Calculated properties

Formula; Space group; Case; Theory; Result
La2NTeF; C2/m; -; PET-MAD-S 1.6 (machine-learned potential); "shear modulus (Hill average) 26.61 GPa; Young's modulus (Hill average) 70.09 GPa; Poisson's ratio (Hill average) 0.317; longitudinal speed of sound in a polycrystal 4.004 km/s; transverse speed of sound in a polycrystal 2.072 km/s; elastic Debye temperature 241.1 K"
monoclinic Mo₄Pd₄AgAu₃; C2; -; PBEsol; mean distance from the Mo site to its 12 nearest neighbours 2.784 Å
triclinic C₆H₅ClN₂; P-1; -; PET-MAD-S 1.6+D3(BJ) (machine-learned potential); formation energy -0.07 eV per atom
Mg4BiSe2Cl; I4/mmm; -; MACE-MPA-0 (machine-learned potential); formation energy -0.90 eV per atom
Pb3SnSe2Te2; R3m; -; PET-MAD-S 1.6 (machine-learned potential); volume 31.8 Å³ per atom
rhombohedral Ca₄MgTe₅; R-3m; at 1.5 GPa; LAK; calculated band gap 2.02 eV
tetragonal BeZnSn₂As₄; I-4; -; r²SCAN; "lattice constant a 5.733 Å; lattice constant c 11.56 Å; density 5.345 g/cm³; mean distance to the nearest neighbour 2.392 Å"
trigonal LiAcFeH₆; P3m1; -1% [0001] uniaxial strain; r²SCAN; electron effective mass 0.96 electron masses
WMo₂S₆; -; 2D sheet, biaxial strain ε∥ = +4.5%; PET-OMat-S (machine-learned potential); "energy relative to the unstrained cell 54.36 meV/atom; mean in-plane stress, positive in tension 6.232 N/m"
monoclinic Fe₅Pt₂; C2/m; in the Fe₅Co₂ lattice; r²SCAN; magnetic moment 2.05 μB per atom
rhombohedral LiCdSeH; R-3m; in the LiZnSeH lattice; PBEsol; hole mass (harmonic mean over directions) 0.559 m_e
AuS2Cl; C2221; -0.5% uniaxial strain along [100]; PBEsol+D3; hole mass (harmonic mean over directions) 1.601 m_e